PBEsol ΔSCF on r²SCAN+rVV10 geometries gives a C atom (in C6H18N3Si; bonded to 3 H and N; C-N 1.45 Å) of reacted SiH(NMe2)3 (split into C6H18N3Si (on Ru) and H (on Ru)) on Ru(0001) (clean surface) (adsorbate coverage of 0.99 per nm²) (remark: not checked against measurements; other products may be lower; the hole is probably overscreened in this small cell) a core-level C 1s binding-energy shift (relative to C bonded to 3 H and N in gaseous SiH(NMe2)3, after adding the adsorbate-free surface's work function) of -0.59 eV.